Calculations on In4PAsSb2 in I-42m with DFT (r2SCAN) yield an energy per atom referenced to the P$\bar{4}$m2 atomic arrangement of -6.822 meV atom⁻¹.